Computed values

| Formula | Case | Theory | Remark | Result |
|---|---|---|---|---|
| 5-layer stack of WS2 in AbA CaC AbA BcB CbC stacking | site letters run upward through the stack, cations lowercase and anions uppercase | rev-vdW-DF2 with spin-orbit coupling | not checked against measurements | conduction band minimum relative to the vacuum above (at 0.53 of the way from Γ to K) -4.464 eV; share of the conduction band minimum on layer 1 from the bottom 15 %; share of the conduction band minimum on layer 2 from the bottom 45 %; share of the conduction band minimum on layer 3 from the bottom 29 %; share of the conduction band minimum on layer 4 from the bottom 10 %; share of the conduction band minimum on layer 5 from the bottom 2 % |
| 5-ML MoS2 with AbA/BaB/AcA/CbC/BcB interlayer registry | site letters run upward through the stack, cations lowercase and anions uppercase | r2SCAN+rVV10 | not checked against measurements | conduction band minimum relative to the vacuum above (at K) -4.500 eV; share of the conduction band minimum on layer 1 from the bottom 0.00 %; share of the conduction band minimum on layer 2 from the bottom 100 %; share of the conduction band minimum on layer 3 from the bottom 0.00 %; share of the conduction band minimum on layer 4 from the bottom 0.00 %; share of the conduction band minimum on layer 5 from the bottom 0.00 % |
| 5-layer stack of BN in Ab Bc Ca Ac Cb stacking | site letters run upward through the stack, cations lowercase and anions uppercase | r2SCAN+rVV10 | not checked against measurements | conduction band minimum relative to the vacuum above (at M) -1.113 eV; share of the conduction band minimum on layer 1 from the bottom 3 %; share of the conduction band minimum on layer 2 from the bottom 16 %; share of the conduction band minimum on layer 3 from the bottom 36 %; share of the conduction band minimum on layer 4 from the bottom 34 %; share of the conduction band minimum on layer 5 from the bottom 11 % |
| 5-layer stack of WSe2 in AbA CaC BcB AbA BaB stacking | site letters run upward through the stack, cations lowercase and anions uppercase | rev-vdW-DF2 with spin-orbit coupling | not checked against measurements | conduction band minimum relative to the vacuum above (at 0.56 of the way from Γ to K) -4.074 eV; share of the conduction band minimum on layer 1 from the bottom 2 %; share of the conduction band minimum on layer 2 from the bottom 12 %; share of the conduction band minimum on layer 3 from the bottom 31 %; share of the conduction band minimum on layer 4 from the bottom 44 %; share of the conduction band minimum on layer 5 from the bottom 11 % |